{"formula": "Cs1 F1 O2 Te1", "sg": "Cm, monoclinic", "xc": "HSE06", "calculated least direct gap [eV]": 3.38}